Simulation summary

rigid-ion Morse (force field) gives the (100) surface of ZrTiO4 (space group I-4m2) (3.9 Å film) a surface energy γ of 1.69 J/m2. GGA-PBE gives a (110)-oriented zinc-blende aluminium phosphide surface (space group No. 216) (9.7 Å thick film) a theoretical minimum vertical band gap of 1.303 eV. As measured, bulk AlP (F-43m) has a smallest direct gap of 3.62 eV. PBE+D3 gives a (111)-oriented fcc copper surface (4.2 Å thick film) (remark: doubtful: it includes the strain energy of another functional's geometry) a surface energy γ of 2.01 J/m2. Experiment gives Cu (fcc, Fm-3m) a mean surface energy of 1.7 J/m². r²SCAN gives a (0001)-oriented intermetallic Co2Ni surface (space group No. 164) (12.0 Å thick film) a work function Φ of 5.20 eV.